Calculated properties

compound	space group	case	functional	remark	result	observed
VTe2	-	sheet	PBE	-	maximum local spin moment 0.965 μB	-
AgFe11O17	#8	-	r2SCAN	-	maximum local spin moment 4.050 μB	-
Ni3V2Sb4	#194	-	PBE	-	maximum local spin moment 0.010 μB	-
Co2WMoO8	#3	uniaxial strain ∥ [100]: -3.6%, transverse dimensions constant	PBE	-	maximum local spin moment 2.522 μB; ΔE vs. the undeformed cell 10.47 meV per atom; uniaxial normal stress (compression negative) -8.181 GPa	-
Sr4V6O13	#217	-	r2SCAN	-	maximum local spin moment 1.880 μB	-
CaMnS3	P63mc	-	r2SCAN	-	maximum local spin moment 3.071 μB	-
FeAlO3	#155	under 4 GPa	r2SCAN	-	maximum local spin moment 3.771 μB	-
Fe4Ni	#166	-	PBE	-	maximum local spin moment 2.588 μB	-
MgNiFe4O8	#160	-	r2SCAN	not the ground state	maximum local spin moment 4.152 μB	-
RbCoSn3O8	#8	-	r2SCAN	-	maximum local spin moment 0.000 μB	-
CoNiF4	#65	-	PBE0	-	maximum local spin moment 2.781 μB	-
Mg2MnMoO6	#14	-	PBE+U	-	maximum local spin moment 4.550 μB	-
CoCr2VO6	#5	-	PBE+U	-	maximum local spin moment 2.940 μB	-
Ag2Mn2OF6	Fd-3m	-	PBE+U	-	maximum local spin moment 4.430 μB	-
O3-NaVS2	#166	-	r2SCAN	-	maximum local spin moment 1.821 μB	-
nickel monoxide	#166	(11-20) plane strained biaxially by +1.2%	WC	-	maximum local spin moment 1.300 μB	unstrained NiO (rhombohedral, R-3m): ordered moment 2 μB (for Ni, neutron diffraction)